Calculated properties

beta-Si3N4 [P63/m], Au on Si's site, charge -2, spin 1/2, about C1 symmetry, nucleus: Si with 4 N at 1.67 to 1.75 Å, 3.14 Å from the atom with the most spin by PBEsol on HSE06 geometries → Voronoi spin population of the atom 0.013 electrons
silicon, substitutional tin atom paired with a silicon vacancy (Sn_Si–V_Si), charge -1, spin 1/2, about C2h symmetry, nucleus: Si with 3 Si at 2.34 to 2.40 Å and 1 Sn at 2.84 Å, with the most spin, mean of 4 alike by PBEsol on HSE06 geometries (remark: sensitive to the k-mesh) → Voronoi spin population of the atom 0.116 electrons
4H-silicon carbide, titanium-for-silicon substitution paired with the silicon vacancy (Ti_Si–V_Si), 4H polytype, charge -2, spin 1, on the hexagonal site of Si and the quasi-cubic site of Si, about Cs symmetry, nucleus: Si with 4 C at 1.83 to 1.91 Å, 1.83 Å from the atom with the most spin, mean of 2 alike, the 3rd highest in isotropic coupling's size of 3 such by DD-PBE0 on HSE06 geometries → Voronoi spin population of the atom 0.011 electrons
α-quartz silica [P3221], fluorine-for-oxygen substitution paired with the silicon vacancy (F_O–V_Si), charge -2, spin 1/2, about C1 symmetry, nucleus: F with 1 Si at 1.57 Å, part of the defect, 2.68 Å from the atom with the most spin by PBEsol on HSE06 geometries (remark: HSE06, which gave the structure, may spread the hole too far) → Voronoi spin population of the atom -0.002 electrons
monoclinic hafnium oxide [P21/c], carbon-for-oxygen substitution (C_O), charge +3, spin 1/2, on the O site with 3 Hf at a mean 2.08 Å, about C1 symmetry, nucleus: Hf with 6 O at 2.02 to 2.28 Å and 1 C at 2.45 Å, 2.45 Å from the atom with the most spin by DFT-HSE06 → Voronoi spin population of the atom 0.050 electrons, l = 0 projected spin population in the atom's PAW sphere 0.002 electrons, p-orbital spin population in the atom's PAW sphere 0.004 electrons, integrated d spin density inside the atomic PAW sphere 0.039 electrons
zinc oxide, copper-for-zinc substitution (Cu_Zn), charge 0, spin 1/2, about Cs symmetry, nucleus: Cu with 4 O at 1.89 to 2.01 Å, part of the defect and with the most spin by DFT-HSE06 (remark: its structure isn't quite that of the measured centre) → Voronoi spin population of the atom 0.811 electrons, l = 0 projected spin population in the atom's PAW sphere 0.007 electrons, p-orbital spin population in the atom's PAW sphere 0.009 electrons, integrated d spin density inside the atomic PAW sphere 0.780 electrons
sinoite (disilicon dinitride oxide), carbon-for-nitrogen substitution paired with an interstitial hydrogen atom (C_N–H_i), charge -1, spin 1/2, about C1 symmetry, nucleus: Si with 1 O at 1.63 Å, 2 N at 1.73 to 1.75 Å and 1 C at 1.77 Å, 2.65 Å from the atom with the most spin by r2SCAN on HSE06 geometries (remark: this charge is never the stable one) → Voronoi spin population of the atom 0.026 electrons